Calculated properties

Formula & Space group & System & observed & Method & Result \\
\hline
InS & Pnnm, no. 58 & - & electron mass = 0.4 m_e (orthorhombic) & GLLB-SC & average electron effective mass 0.51 mₑ \\
V$_{2}$S$_{5}$ & P2$_{1}$/m, no. 11 & -0.5% uniaxial strain parallel to [010] & - & r2SCAN+D3(BJ) & density of electronic states g(E) within roughly 0.4 eV on either side of the Fermi level 0.167 states/eV per atom \\